crystal  symmetry  case  method  remark  result
InSnSb  P3m1  -  revTPSS  -  density of states within about 0.4 eV of the Fermi energy 0.381 states/eV per atom
GaAl₅N₅P  P3m1  ε_biax = +3% in the (0001) plane, all other strains zero  vdW-DF-cx  -  density of states within about 0.4 eV of the Fermi energy 0.060 states/eV per atom
Cd3Hg3S2Se4  P-3m1  on the lattice of Cd3Sn3S2Se4  r²SCAN  -  density of states within about 0.4 eV of the Fermi energy 0.356 states/eV per atom
TiMo₃Se₂Te₆  P3m1  uniaxially strained by +2% along [11̄00]  optB88-vdW  -  density of states within about 0.4 eV of the Fermi energy 0.309 states/eV per atom
Pd₉AlIn₂  Immm  ε_biax = +2.4% in the (001) plane, all other strains zero  r²SCAN+SOC  -  density of states within about 0.4 eV of the Fermi energy 0.495 states/eV per atom
Rb₂KPdCl₅F  Cm  -  HSE06  -  density of states within about 0.4 eV of the Fermi energy 0.274 states/eV per atom; Rb₂KPdF₆–Rb₂KPdCl₆ mixing energy (I4/m endmembers as reference) -4.156 meV/atom
Hg3PtSn8  Pm-3m  -  r²SCAN  doubtful  density of states within about 0.4 eV of the Fermi energy 0.538 states/eV per atom
1T-TaTe₂  P3̄m1  -  HSEsol  -  density of states within about 0.4 eV of the Fermi energy 0.477 states/eV per atom
CoCu₄  C2/m  -  PBEsol  -  density of states within about 0.4 eV of the Fermi energy 0.586 states/eV per atom; spin polarisation of the electronic states near the Fermi level -43.01 %; largest local spin magnetic moment μ_spin 1.547 μ_B
Mg₂CuAgAl₂  C2/m  -  HSE06  -  density of states within about 0.4 eV of the Fermi energy 0.222 states/eV per atom; highest zone-center phonon frequency of the computed cell 411.6 cm⁻¹; MgCuAl–MgAgAl mixing energy (Imma endmembers as reference) 6.574 meV/atom
Pt₃MoSe₂Te₆  P3m1  -  r²SCAN+rVV10  -  density of states within about 0.4 eV of the Fermi energy 0.453 states/eV per atom
PbO₂  Pnma  -  r²SCAN+rVV10  -  density of states within about 0.4 eV of the Fermi energy 0.535 states/eV per atom
Cs₂ZnCl₂F₃  Cmmm  -  r²SCAN  -  density of states within about 0.4 eV of the Fermi energy 0.335 states/eV per atom; highest zone-center phonon frequency of the computed cell 488.9 cm⁻¹
MgAl3  Fmmm  -  r²SCAN  -  density of states within about 0.4 eV of the Fermi energy 0.362 states/eV per atom; highest zone-center phonon frequency of the computed cell 336.0 cm⁻¹
MnRhPtAu  Pmmm  -  LDA (VWN)  -  density of states within about 0.4 eV of the Fermi energy 1.008 states/eV per atom; largest local spin magnetic moment μ_spin 3.663 μ_B
BaAlSb2O8  P-3m1  -  PBEsol  -  density of states within about 0.4 eV of the Fermi energy 0.776 states/eV per atom